Simulation summary

| formula | symmetry | case | functional | remark | electron effective mass m* [m0] |
|---|---|---|---|---|---|
| Al3In2BN6 | P1 | - | PBE+D3(BJ) | - | 0.30 |
| monoclinic Al4N6ScY | Cm, monoclinic | - | PBE | - | 0.77 |
| trigonal Br2IP3Zn6 | P31m, trigonal | - | LDA | doubtful: the gap is so narrow that the bands may be inverted | 0.17 |
| Sc2InGaO6 | R3 | - | PBE | - | 0.43 |
| orthorhombic Cd4Mg4S4Se3Te | Imm2, orthorhombic | - | r²SCAN+rVV10 | - | 0.20 |
| cubic I4Li3Na | Pm-3m, cubic | - | LDA (VWN) | - | 0.28 |
| InGa7Se8 | - | sheet | PBEsol | - | 0.16 |
| Mg2CdZn3O6 | P31m | - | AM05 | - | 0.22 |
| NaCl-type strontium monoselenide | - | - | LDA | - | 0.35 |
| cubic Br3ClK4 | Im-3m, cubic | - | r²SCAN+D4 | - | 0.36 |
| rhombohedral Br3CsI3RbS | R3m, rhombohedral | - | PW91 | doubtful | 0.28 |
| monoclinic AlInO8Sc2Zn2 | Cm, monoclinic | - | revPBE | - | 0.30 |
| CrOCl | Pmmn | sheet, 3 layers | r²SCAN | - | 1.15 |
| monoclinic Al5Ga3Sb8 | Cm, monoclinic | - | TPSS | - | 0.06 |
| SnGe2Si21 | Cmm2 | - | GLLB-SC | - | 0.21 |
| cubic AgCl6CsInK | F-43m, cubic | - | PBE | - | 0.27 |